## OH adsorbed on an α-cristobalite SiO2(101) slab carrying 4.9 F per nm², coverage 0.61 per nm², intact
r²SCAN+rVV10 results
nearest nonbonded approach of adsorbate O to surface O: 2.50 Å
largest Δd(O-H) on adsorption: 0.000 Å